First-principles data

With r2SCAN meta-GGA, we obtain for rhombohedral Pd<sub>4</sub>Ni<sub>3</sub>Co in #160 (keeping the CoNi<sub>3</sub>Cu<sub>4</sub> lattice) a magnetic moment per atom of 0.67 μ_B/atom. With PBEsol+SOC, we obtain for MnPdTe in R3m a magnetic moment per atom of 0.00 μ_B/atom. With r2SCAN meta-GGA, we obtain for trigonal CrTaTi<sub>4</sub>B<sub>4</sub> in #156 a magnetic moment per atom of 0.22 μ_B/atom. Calculations on hexagonal TiFeAs in #189 with PBEsol+SOC yield a magnetic moment per atom of 0.53 μ_B/atom.